Simulation summary

Mn(SeO3)2 [P21/c] by r²SCAN+U → average on-site force constant of Mn 473 N/m, average on-site force constant of Se 485 N/m, average on-site force constant of O 248 N/m
AcSI [R-3m] by r²SCAN+rVV10 → average on-site force constant of Ac 122 N/m, average on-site force constant of S 102 N/m, average on-site force constant of I 40 N/m